First-principles data

Si–Ge bond oxidation reaction between Si(GeH3)2(OH)-GeH3 (cluster representation of SiGe) and the aqueous H2O2/HCl system, multi-step oxidation pathway, 3 extra explicit waters, 1 mol L⁻¹ pre-associated etchant; ωB97M-V/SMD//B3LYP-D4 (remark: this method missed its lab check; a structure keeps a stray imaginary mode); electronic energy of the second transition state relative to the separated reactants (Si-O forms, Ge-O forms, Si-Ge breaks and O-O breaks) 57.9 kJ/mol
aqueous F⁻-induced Si–Si bond cleavage in SiH3–SiH3, a cluster model for silicon, 4 additional explicit water molecules, 1 M etchant, associative mechanism; ωB97M-V/SMD//B3LYP-D4 (remark: this method missed its lab check; no saddle was found, so a constrained structure stands in for it); electronic energy of the second transition state relative to the separated reactants (Si-Si breaks) 42.4 kJ/mol; electronic energy of the third transition state relative to the separated reactants (Si-O forms) 38.0 kJ/mol